Calculated properties

Task: estimate the DFT (r2SCAN) result for Zr2Zn in I4/mmm.
Answer: shear modulus 44 GPa and Young's modulus 115 GPa

Task: estimate the DFT (r2SCAN) result for Y3Pd2Si3(010) in Cmcm.
Answer: work function 3.27 eV